We ran DFT (r2SCAN) on a P substitutional on O (P_O) in monoclinic HfO2 (on the O site with 4 Hf neighbours at a mean 2.20 Å, net spin 0 μB at charge +3 and 1 μB at charge +2, in a metastable form at charge +2) (remark: it has rearranged away from the named sites; one charge is never the lowest (negative U)) and found that its ΔQ in the one-dimensional configuration coordinate diagram (+3/+2) is 3.30 amu^½ Å and its largest single-atom relaxation between charge states +3 and +2 is 0.22 Å.
We ran r²SCAN ΔSCF on r²SCAN+rVV10 geometries on a C atom (in C6H18N3Zr; bonded to 3 H and N; one of 6 alike) of the adsorbed product of the step Si-H* + Zr(NMe2)4 → Si-Zr(NMe2)3* + HNMe2 on (100)-oriented Si0.5Ge0.5 in the 2×1 dimer reconstruction with one chemisorbed H at every dimer atom (coverage 0.82 per nm²) (remark: not checked against measurements; one random arrangement of the alloy; the product may have lower forms) and found that its C 1s CLS (reference: C coordinated to 3 H and 1 N in a free Zr(NMe2)4 molecule) is -0.09 eV, its initial-state C 1s binding-energy shift vs. C bound to 3 H and N in Zr(NMe2)4(g) is 0.93 eV and its final-state (screening) part of the C 1s shift (relative to C bonded to 3 H and N in gaseous Zr(NMe2)4) is -1.02 eV.